Simulation summary

Compound, Symmetry, System, Functional, Remark, Result
"β-Si3N4(0001) (NH2: 6.0 nm⁻², NH: 6.0 nm⁻²)", -, "loss peak (mostly the bend of NH bonded to Hf and Si) in the infrared difference spectrum (after less before, reacting groups only, field normal to the surface, 20 cm-1 line width) of the step N-Hf(NH2)(NEtMe)2* + NH3 → N-Hf(NH2)2(NEtMe)* + HNEtMe (earlier: Hf(NEtMe)4 binds at N-H and loses NEtMe as HNEtMe, then NH3 replaces the grafted group's NEtMe with NH2, releasing HNEtMe), slab model with a cell area of 1.5 nm²", r²SCAN+rVV10, such values missed their lab check in r2SCAN+rVV10; the product may have lower forms, harmonic frequency 971 cm^-1
amorphous SiO2 with 2.1 OSiMe3 and 2.1 OH per nm², -, "band of the rock of CH3 bonded to Si (the 3rd highest in wavenumber of 3 such; 4 modes per cell), 1.5 nm² cell", PBEsol, "such values missed their lab check in r2SCAN+rVV10; one small patch, and a learned potential made the glass", ω_harm (intensity-weighted mean) 653 cm^-1
diamond-cubic Ge, Fd-3m, "Al on Ge's site next to interstitial Li, at the measured lattice, charge 0, C3v symmetry, local vibrational mode: the 3rd highest of 4, 2-fold degenerate", PBEsol, -, vibrational wavenumber in the harmonic approximation using a cell with 64 sites and a single k point 334 cm^-1
hexagonal La2O3, P-3m1, "lanthanum-site silicon, charge -1, Cs symmetry, local vibrational mode: the 2nd highest of 2", RPBE at r²SCAN's lattice, "its lab check passed, but had no case like this; the structure may be metastable in r2SCAN", harmonic vibrational frequency 632 cm^-1
bare (0001) surface of α-Al2O3, -, "band of the symmetric Mo-F stretch of F bonded to Mo (mixed with the Al-O stretch of O bonded to three Al and Mo; one mode per cell) at the reacting site after the step MoF6 → MoF5* + F*, slab model with a cell area of 1.4 nm²", rev-vdW-DF2, "such values missed their lab check in r2SCAN+rVV10; the product may have lower forms; less sure, as it couples to atoms that were held", harmonic frequency 682 cm^-1
bare Al(111), -, "gain peak (mostly the antisymmetric C-H stretch of CH3 bonded to N; the 2nd highest in wavenumber of 5 such) in the infrared difference spectrum (after less before, reacting groups only, field normal to the surface, 20 cm-1 line width) of the step Hf(NMe2)4 → Hf(NMe2)3* + NMe2*, 1.1 nm² cell", r²SCAN+rVV10, such values missed their lab check in r2SCAN+rVV10; the product may have lower forms, harmonic frequency 3055 cm^-1
bare (111)-oriented Rh, -, "band of the wag of NH2 bonded to N and Rh (mixed with the bend of NH bonded to N and two Rh; one mode per cell) at the reacting site after the step N2H4 → NHNH2* + H* (N2H4 dissociates at a bond to H), slab model with a cell area of 1.0 nm²", PBEsol, such values missed their lab check in r2SCAN+rVV10; the product may have lower forms, harmonic frequency 1014 cm^-1
AlN(10-10) fully covered with Al–NH2 and N–H groups (one adsorbate per top-layer Al or N), -, "band of the N-H stretch of weakly hydrogen-bonded NH bonded to Al and Hf (one mode per cell) at the reacting site before the step N-H* + N-Hf(NH2)3* → (N)2Hf(NH2)2* + NH3 (earlier: HfCl4 binds at N-H and loses Cl as HCl, then NH3 replaces the grafted group's Cl with NH2, releasing HCl (three times)), slab model with a cell area of 0.9 nm²", rev-vdW-DF2, -, harmonic frequency 3317 cm^-1